## H/In2O3(111) (bixbyite, 2.3 atoms nm⁻² adsorbed on the clean surface), 1.78 nm² cell
r2SCAN+rVV10 results
remark: electrons probably enter the slab's conduction band, so it's sensitive to the cell and method
q_O from Bader analysis before modification, averaged over surface O that will bond to 1 added H: -1.24 e
mean net atomic charge (Bader) after modification, surface O with 1 added H neighbors: -1.26 e
⟨d(O–In)⟩ of the intact back bonds before modification for surface O bonded to 1 of the added H atoms: 2.136 Å
mean d(O–In) of intact back bonds, post-modification, surface O with 1 added H: 2.313 Å